Within r2SCAN, Ti2InC (space group P63/mmc) is found to have a formation energy of -0.8 eV per atom.
KAsO3 (space group R-3) was studied in r2SCAN, where its formation energy equals -1.7 eV per atom.
ZrTi3Si8 (space group Pmm2) was studied in r2SCAN, where its shear modulus equals 111.6 GPa and its Young's modulus equals 262 GPa.
CoCr5O9 (space group P-1) was studied in r2SCAN+U, where its formation energy equals -2.2 eV per atom.